Computed values

DFT-PBEsol gives MnFe5Ni6 in P4/mmm an a-axis lattice constant of 2.459 Å, a lattice constant c of 21.26 Å, a mass per unit volume of 8.866 g/cm³, an average nearest-neighbour interatomic distance of 2.459 Å, a shortest bond length from Mn to its first coordination sphere of 2.459 Å and a distance from Mn to its farthest first-shell neighbor of 2.467 Å.

r2SCAN+D3(BJ)-ATM predicts that Ga8Se5S3 in P3m1 has a reciprocal of the direction-averaged inverse hole effective mass of 0.343 mₑ.

PBE+D3 predicts that monoclinic silver(I) carbonate (shear strain of +1.2% between the [100] and [010] directions) has a strain-induced change in total energy of 0.047 meV atom⁻¹ and a shear stress σ_s of 0.092 GPa.

HSE06@PBE predicts that ZrSn4S8Se2 in No. 156 (+0.5% biaxial strain parallel to (0001)) has a calculated band-gap energy of 1.43 eV.

DFT-PBE gives TiCoNiSi3 in No. 160 (+1% biaxial strain parallel to (0001)) an a-axis lattice constant of 3.879 Å, a lattice constant c of 19.36 Å, a mass per unit volume of 4.931 g/cm³, an average nearest-neighbour interatomic distance of 2.350 Å, a shortest bond length from Ni to its first coordination sphere of 2.384 Å and a distance from Ni to its farthest first-shell neighbor of 2.519 Å.

DFT-PBEsol gives Li2InPTe in P4/mmm a ΔE_f of -0.48 eV atom⁻¹.

DFT (LDA) gives Ru3Cu in No. 25 (remark: doubtful: it includes the strain energy of another functional's geometry) a ΔE_f of 0.27 eV atom⁻¹.

MACE-MPA-0 (machine-learned potential) gives AgPtAu2 in No. 187 a Hill-averaged shear modulus G_H of 32.91 GPa, a Hill-averaged Young's modulus of 91.37 GPa, a stiffness matrix element C11 of 198.1 GPa, a stiffness matrix element C12 of 123.4 GPa, a stiffness matrix element C13 of 98.19 GPa and a stiffness matrix element C33 of 191.4 GPa.

DFT-PBEsol predicts that Ni3CdGe4O8 in No. 6 (remark: not the ground state) has a calculated band-gap energy of 0.00 eV.

PET-OMat-S (machine-learned potential) gives TaNb2P3 in No. 38 a bulk elastic modulus of 191 GPa.

DFT-PBE predicts that ordered Ge1.5Si1.5N4 in No. 6 (+2% biaxial strain parallel to (100)) has a volume of 12.0 A^3/atom.

PBE+D3(BJ) gives CuAu-ordered Al0.5Ga0.5N a volume of 11.0 A^3/atom.

DFT (r2SCAN) gives Ni3Cu3Sn2 in No. 166 a DOS within ~0.2 eV of E_F of 0.431 states/eV per atom.

DFT-PBEsol predicts that Cs2Pb2Br3I3 in No. 47 has a volume of 44.7 A^3/atom.

LAK gives IrC in No. 62 a calculated band-gap energy of 0.00 eV.

DFT (r2SCAN) predicts that Hf8C5 in No. 166 (remark: doubtful: the average over energy may be far from the value at the Fermi level itself, and can even change the other way) has a DOS within ~0.4 eV of E_F of 0.366 states/eV per atom.

DFT-PBEsol gives O3-NaCoO2 in R-3m (-1.5% uniaxial strain along [0001]) a volume of 9.2 A^3/atom.

DFT-PBEsol predicts that Sr2SnTiO6 in P4/mmm has a mass per unit volume of 5.752 g/cm³, an average nearest-neighbour interatomic distance of 2.123 Å, an a-axis lattice constant of 3.989 Å, a lattice constant c of 7.943 Å and an average of the 12 shortest interatomic distances from the Sr site of 2.817 Å.

DFT-PBEsol gives CdCrSeTe in No. 160 a mass per unit volume of 5.504 g/cm³, an average nearest-neighbour interatomic distance of 2.594 Å, an a-axis lattice constant of 4.342 Å, a lattice constant c of 20.57 Å and an average of the 4 shortest interatomic distances from the Cr site of 2.569 Å.

DFT (r2SCAN) gives Cd3HgS4 in P3m1 a volume of 25.6 A^3/atom.

DFT-PBEsol predicts that C14 Laves phase NbFe2 in P63/mmc (-4.5% biaxial strain in the (0001) plane, other dimensions held) has a magnetic moment of 0.14 μB/atom.

DFT-PBEsol predicts that MgHfTi2 in No. 25 (pressure: 8 GPa) has a volume of 17.5 A^3/atom.

DFT-PBE predicts that ordered W0.5Mo0.5Zn6 in No. 166 (remark: doubtful) has a DOS within ~0.4 eV of E_F of 0.372 states/eV per atom and a spin polarization P close to the Fermi level of -12.50 %.

MACE-MPA-0 (machine-learned potential) predicts that PbTi2SnO6 in No. 99 (remark: doubtful: it relaxed to a cell whose proportions differ from the given one's by over 8%) has a stiffness matrix element C44 of 25.95 GPa, a Poisson's ratio (Voigt–Reuss–Hill average) of 0.265, a speed of sound (longitudinal, polycrystalline) of 4.478 km s⁻¹, an aggregate shear-wave velocity V_S of 2.534 km s⁻¹ and a Debye temperature derived from elastic moduli of 343.5 K.